| Crystal | Symmetry | Method | Remark | Net moment [μB/atom] |
|---|---|---|---|---|
| Ba2GdInSe5 | Cmc2_1 | PBE0 | in its own antiferromagnetic order | 0.00 |